Computed values

Calculations on one Mn atom on free-standing pristine graphene, at 2% biaxial tension with HSE06+rVV10 on r²SCAN+rVV10 geometries (remark: the same calculation in r2SCAN+rVV10 missed its lab check; may not be converged) yield a binding energy at the most stable site, relative to the free atom (positive = bound) of 0.21 eV and a transition-state energy for penetration relative to the free atom of 8.10 eV.
Calculations on GaP (F-43m) with S on 1.56% of the P sites (3.9×10²⁰ cm⁻³) (periodic array of neutral dopants, at the undoped r2SCAN lattice, site symmetry -43m) with r2SCAN meta-GGA (remark: not checked against measurements) yield an average S nearest-neighbor distance of 2.451 Å, a displacement of the S atom from its ideal lattice site of 0.00 Å and a ⟨dNN⟩ of the replaced atom in the pure host of 2.361 Å.
With PBE0-D3(BJ)/SMD//B3LYP-D4, we obtain for the aqueous cleavage of the Ti-O bond of Ti(OH)3-OSi(OH)3 (a cluster model of a silicate of Ti) by HF with H3O⁺ (3 further explicit waters, etchant at 1 mol/L, its parts already together, a path on which the metal first binds the new group) (remark: this method missed its lab check; a structure keeps a stray imaginary mode; includes the metal's uptake of water; the metal may hold too few waters; forms with a further bridge, which can be much lower, were left out) a Gibbs free energy of the second transition state (H transfer) relative to the separated reactants at 25 °C of -26.4 kJ mol⁻¹.
With r²SCAN with semicore states, we obtain for a Zn atom (bonded to 4 O at 1.90 to 2.10 Å) in amorphous phase of In-Ga-Zn-O with 2:1:3 cation stoichiometry (pristine, quenched model 4) (remark: such values missed their lab check; a learned potential made the glass) a ⁶⁷Zn quadrupole coupling constant (C_Q) of -27.7 MHz.
Calculations on TiO2 (α-PbO2 prototype, 16 f.u.) with 1 Sc-for-Ti and 1 P-for-Ti substitutions (fully optimized lattice, most stable atomic arrangement found) with HSE06 on r²SCAN+rVV10 geometries (remark: the same calculation in r2SCAN+rVV10 missed its lab check; these methods wrongly put other TiO2 phases below rutile; the α-PbO2-type cell's phonons weren't tested) yield a ΔE vs. rutile of -29.7 meV per formula unit.
Calculations on a •C≡Si3 center with S added close to the SiO2/4H-SiC{0001} interface (1.0 Å deep in 4H-SiC, interface 2, C-face (000-1) 4H-SiC/SiO2) with HSE06 hybrid DFT (remark: one site in one model; the site was built around H, so may be tight; a lower structure may be missing; not checked against measurements) yield a binding energy Eb referenced to an isolated S atom, positive for a bound state, with the defect charge unchanged at +1 of 2.49 eV, a binding energy Eb referenced to an isolated S atom, positive for a bound state, with the defect charge unchanged at 0 of 1.74 eV, a binding energy Eb referenced to an isolated S atom, positive for a bound state, with the defect charge unchanged at -1 of 1.89 eV, a binding energy relative to an isolated S atom (positive if bound) with the Fermi level at the 4H-SiC valence band maximum of 2.30 eV, a S binding energy Eb (free-atom reference, positive if bound, EF at 4H-SiC midgap) of 1.74 eV and a S binding energy relative to the gas-phase atom (positive when bound, electron chemical potential at the 4H-SiC CBM) of 1.89 eV.
Calculations on the oxidative attack of aqueous H2O2, accompanied by the F⁻ ion, on the Ge–Si bond of the SiGe model cluster Ge(OH)3-SiH3 (3 more H2O in the explicit shell, preassociated etchant at 1 mol/L, alternative to the lowest route, oxidation via several elementary steps) with LC-ωPBE-D3(BJ)/SMD//B3LYP-D4 (remark: this method missed its lab check; ωB97M-V's barriers for Ge and SiGe are far above those from measured etch rates) yield a largest free energy barrier at 25 °C measured from the reactants or any preceding minimum of 101.4 kJ mol⁻¹.
With LAK on r²SCAN geometries, we obtain for a Ga atom (bonded to 5 O and 1 H; to 5 O without the defect; 1.89 Å from the defect) at interstitial H (charge -1; as H on metal; nearest metals In at 1.8 Å, Ga at 1.9 Å, Ga at 2.7 Å, Ga at 3.2 Å and In at 3.2 Å) in amorphous In-Ga-Zn oxide (In:Ga:Zn = 2:1:1) (remark: such values missed their lab check; a learned potential made the glass; the structure isn't a minimum in HSE06; usually not the lowest form at this charge; includes a lasting rearrangement of the glass) a quadrupole interaction constant C_Q of the ⁷¹Ga nucleus of 6.8 MHz.
With HSE06 on r²SCAN geometries, we obtain for an O atom (bonded to 2 In and 2 Ga; 3.94 Å from the defect) at interstitial H (charge +1; as a hydroxyl; nearest metals In at 2.3 Å, Ga at 2.4 Å, Ga at 2.7 Å, In at 3.0 Å and In at 3.2 Å) in amorphous In-Ga oxide (In:Ga = 2:1) (remark: such values missed their lab check; a learned potential made the glass) a ¹⁷O NMR quadrupolar coupling parameter C_Q of 4.63 MHz.
With r2SCAN meta-GGA, we obtain for a free-standing 1.86 nm thick (0001) film of Ti in P63/mmc (8 atomic layers, 300 K, current along [11-20]) (remark: not checked against measurements; magnetic here, unlike the bulk, perhaps spuriously; functionals differ widely on its moments) a width-normalised ballistic conductance for a chemical potential shift of -0.2 eV of 11.9 G₀/nm, a width-normalised ballistic conductance for a chemical potential shift of -0.1 eV of 12.1 G₀/nm, a width-normalised ballistic conductance for a chemical potential shift of +0.1 eV of 16.5 G₀/nm and a width-normalised ballistic conductance for a chemical potential shift of +0.2 eV of 20.8 G₀/nm.
With r²SCAN+rVV10 on rescaled r²SCAN geometries, we obtain for Ar_i diffusion in palladium in Fm-3m, No. 225 (resting state: Ar_Pd + kicked-out Pd) (remark: not checked against measurements; run without spin, though r2SCAN would give the crystal moments; the small cell strains the interstitial, raising its energy; the small cell strains the saddle, raising its energy; a lower path may have been missed; reaching this path from the most stable site may cost more) an activation barrier for 3D migration neglecting zero-point vibrational energy of 0.15 eV and a 3D diffusion barrier with r2SCAN zero-point correction of 0.15 eV.
Calculations on the aqueous hydrolysis by water of the Y-O bond in the yttrium silicate cluster model Y(OH)2(H2O)-OSi(OH)3 (3 extra explicit H2O, pure water, hydrolysis reaction) with ωB97M-V/SMD//B3LYP-D4 (remark: this method missed its lab check; the metal has fewer neighbors than in many solids, so may react far more easily than its film; the metal may hold too few waters; ωB97M-V's barriers on metals are below measured ones; forms with a further bridge, which can be much lower, were left out) yield a contribution of the gas-phase electronic energy to Δ‡G at T = 25 °C of 80.7 kJ mol⁻¹, a solvation contribution to the Gibbs free energy of activation (implicit solvent, 25 °C) of -49.6 kJ mol⁻¹, a zero-point energy contribution to the Gibbs free energy of activation at 25 °C of -3.6 kJ mol⁻¹, a ΔH‡_thermal (25 °C, excl. ZPE) of -1.9 kJ mol⁻¹ and a contribution of the entropy of activation to ΔG‡ at 25 °C (−TΔS‡) of 5.2 kJ mol⁻¹.
With HSE06 at r²SCAN's lattice, we obtain for a substitutional manganese impurity at the gallium site next to the nitrogen self-interstitial (Mn_Ga–N_i) in wurtzite gallium mononitride in P6_3mc, No. 186 (charge -1, Cs symmetry, local vibrational mode: the 2nd highest of 3) (remark: may lie within the host's longitudinal optical band) a harm. freq. of 789 cm^-1.
Calculations on one Cl atom captured by the Si monovacancy in titanium disilicide in Cmcm, No. 63 (minimum-energy Si position, Cl coordination: 4 Ti + 8 Si) with RPBE on rescaled r²SCAN geometries (remark: not checked against measurements; includes the vacancy's move to another kind of site) yield a binding energy Eb between the vacancy and the Cl interstitial (zero-point vibrations omitted, positive if binding is favourable) of 4.13 eV and a Cl–vacancy binding energy (relative to interstitial Cl, positive for attraction, with r2SCAN ZPE correction) of 4.17 eV.
With HSE06 hybrid DFT, we obtain for an As-vacancy–2H complex near the Al2O3/In0.5Ga0.5As(001) interface, In0.5Ga0.5As cation-terminated (2.0 Å beneath interface 1 in In0.5Ga0.5As, upper cation-terminated (001) In0.5Ga0.5As–Al2O3 interface) (remark: one site in one model; this method missed its lab check) an isotropic hyperfine coupling constant A_iso of the 115In nucleus with the most spin density, charge state 0 of 9295.4 MHz.
With r²SCAN+rVV10, we obtain for one Se atom on free-standing graphene with a single C vacancy whose 3 rim atoms are replaced by N (landing-site geometry) a maximum guest harmonic frequency in the rigid-sheet approximation of 242 cm^-1 and a harmonic frequency of the adsorbate's 2nd highest mode (frozen substrate) of 133 cm^-1.
Calculations on V_Si + H near the interface of an amorphous SiO2 film on amorphous InGaZnO4 (1.8 Å into the a-SiO2 from interface 1) with HSE06 hybrid DFT (remark: one site in one model; this method missed its lab check) yield an isotropic hyperfine coupling constant A_iso of the 17O nucleus with the most spin density, charge state 0 of -48.4 MHz.
Calculations on gaseous AlC19H38N3O, the monomer of Al2(C17H32N3)2(OMe)2(Me)2 (C17H32N3 has SMILES CCN(CC)C(=NC1CCCCC1)[N-]C1CCCCC1) (from the crystal with space group C2/c, 2 formula units per primitive cell) with rev-vdW-DF2 yield a dipole moment μ of 5.77 D and a lowest harmonic frequency of 18 cm^-1.
Calculations on a shorted capacitor of polar (Pca21) Hf0.5Zr0.5O2 (001) between Mo(110) electrodes (8 cation planes thick, ordered alloy, bcc Mo strained to fit the film, abrupt single-domain model, polarization counted from cubic fluorite, with Al in place of the metal of the electrode's first plane at its top interface, polarized toward the top interface) with PBEsol on r²SCAN+rVV10 geometries (remark: not checked against measurements) yield an out-of-plane electric field Ez inside the film (negative if antiparallel to P) of -4.5 MV/cm.
With HISS, we obtain for a substitutional cobalt impurity at the yttrium site (Co_Y) in cubic yttrium(III) oxide in Ia-3, No. 206 (Y site, CN = 6 (O), d_avg = 2.28 Å, M = 4 μB (q = 0), 3 μB (q = -1)) (remark: the carrier changes its orbital on the way; a real capture probably passes through an excited state; such barriers missed their lab check, and real ones can be far lower) an Eb,n (classical, CC diagram, q = 0 before capture) of 1.61 eV and an electron capture barrier from Marcus theory (initial charge state 0) of 1.53 eV.
Calculations on a substitutional lithium impurity at the gallium site next to a substitutional tin impurity at the gallium site (Li_Ga–Sn_Ga) in beta-gallia (charge +1, spin 1, on the Ga site with 4 O at a mean 1.84 Å and the Ga site with 6 O at a mean 2.00 Å, about Cs symmetry) with DD-PBE0 on HSE06 geometries yield a sum of Ga atomic spin populations of -0.04 electrons, a sum of Li atomic spin populations of -0.01 electrons, a sum of O atomic spin populations of 2.05 electrons and a sum of Sn atomic spin populations of 0.00 electrons.
Calculations on the formation of IrH(CH3O)Cl(CO)2 from IrCl(CO)2 and CH3OH by gas-phase oxidative addition with transition-state theory with Eckart tunneling on ωB97M-V//ωB97X-D3(BJ) (remark: this method missed its lab check on rates; may be far slower at low pressure; the pair may be trapped as a complex) yield a log10 k at 100 °C (high-pressure limit, k in cm³ molecule⁻¹ s⁻¹) of -19.8, a log10 k at 200 °C (high-pressure limit, k in cm³ molecule⁻¹ s⁻¹) of -18.8, a log10 k at 300 °C (high-pressure limit, k in cm³ molecule⁻¹ s⁻¹) of -18.0 and a log10 k at 400 °C (high-pressure limit, k in cm³ molecule⁻¹ s⁻¹) of -17.4.
With rev-vdW-DF2, we obtain for the band of the antisymmetric C-H stretch of CH3 bonded to N (2 modes per cell) at the reacting site before the step NMe2* → MeN=CH2* + H* (earlier: NMe2 is adsorbed alone) on bare Mo(110) (1.1 nm² cell) (remark: such values missed their lab check in r2SCAN+rVV10) an intensity-weighted band centre (harmonic) of 2944 cm^-1.
With r2SCAN meta-GGA, we obtain for Si-site Cu at the Si-core 90° partial (Shockley type, basal plane) in carborundum in P6_3mc, No. 186 (4H polytype, Burgers vector 1/3⟨1-100⟩, line along ⟨11-20⟩, glide plane (0001), core structure: glide set, with the single-period reconstruction, one defect per 12.3 Å of line) a distance between Cu and its closest neighboring atom at the core, charge -1 of 1.95 Å, a Löwdin charge on Cu at the dislocation core in charge state -1 of 0.97 e, a core-centre distance of the minimum-energy site, charge -1 of 1.3 Å and an excess Voronoi volume of its most stable site in the clean dislocation core, for charge state -1 of 13.2 %.
Calculations on the gas-phase oxidative addition Rh(EtCp) + CH4 → RhH(EtCp)(CH3) with ωB97X-D3(BJ) yield a Hirshfeld charge on Rh in the product of 0.31 e.
Calculations on the reaction Ni(tmeda)Cl2(g) + 2 [Al(CH3)2Cl]2(g) → NiAl(s) + 3 Al(CH3)Cl2(g) + tmeda(g) + 5 CH3(g) (tmeda: tetramethylethylenediamine) with r²SCAN+rVV10//rev-vdW-DF2 (remark: this method missed its lab check, putting depositions too far uphill) yield a ΔE_rxn (electronic) of 9.14 eV, a ΔrG at 200 °C, pi = 1 bar for every gas of 3.93 eV, a ΔrG at 300 °C, pi = 1 bar for every gas of 2.99 eV and a ΔrG at 400 °C, pi = 1 bar for every gas of 2.06 eV.
Calculations on monoclinic (P21/c) HfO2 with N on 3.12% of the anion sites and compensating vacancies on 1.56% of the O sites (clamped to the polar phase's (111) plane at -2% biaxial strain, in its own lowest orientation, Hf32O61N2 cell) with r²SCAN+rVV10 (remark: the monoclinic phase is strongly distorted) yield a mean interatomic distance from O to its bonded neighbors of 2.114 Å.
With rev-vdW-DF2, we obtain for the surface reaction Al(CH3)3* + ZrI4* → Al(CH3)3I* + ZrI3* on Al-terminated D0_23-ZrAl3(110) (remark: this method puts whole depositions too far uphill; an adsorbate has partly split) a reaction energy with each species adsorbed separately of 0.76 eV.
Calculations on the gas-phase protolysis Rh(MeCp)(chd) + HI → Rh(chd)I + MeCpH (MeCpH: 1-methylcyclopentadiene, chd: 1,3-cyclohexadiene) with ωB97X-D3(BJ) yield a d(Rh–I) of the new bond in the first product of 2.54 Å, a MBO of the newly formed Rh–I bond in product 1 of 0.95, a Rh Hirshfeld charge (first product) of 0.26 e, a length of the newly formed H–C bond in the second product of 1.11 Å and a Mayer bond order of the new H-C bond in the second product of 0.92.
With r²SCAN+rVV10//rev-vdW-DF2, we obtain for SiH2I adsorbed on Co/Si-terminated CoSi(100) precovered with 1.9 (Cp) per nm² (1.56 nm² cell) (remark: the same calculation in rev-vdW-DF2 missed its lab check on clean surfaces; the slab's lower magnetic state isn't used) an energy of formation from SiH4(g), HI(g) and H2(g) of -2.89 eV.
With PBEsol on rescaled r²SCAN geometries, we obtain for the Mn-F pair (Mn on Cu's site and F on Cu's site) in Cu in Fm-3m (108-site supercell) (remark: not checked against measurements; only an order of magnitude, with no vibrational entropy) a base-10 logarithm of the mass-action constant for pair formation at 100 °C (dilute solution, concentrations per host atom) of 2.9 and a base-10 logarithm of the mass-action constant for pair formation at 400 °C (dilute solution, concentrations per host atom) of 1.5.
With detailed balance with unit sticking on optB88-vdW//rev-vdW-DF2, we obtain for cyclo[CH2CH2CH2CHCH]* on Al/Cu-terminated η2 CuAl (001) (cell axes b < c < a) (remark: the same calculation in rev-vdW-DF2 missed its lab check on binding energies) a lg(k_des/s⁻¹) at T = 200 °C of 2.9, a lg(k_des/s⁻¹) at T = 300 °C of 5.4 and a lg(k_des/s⁻¹) at T = 400 °C of 7.2.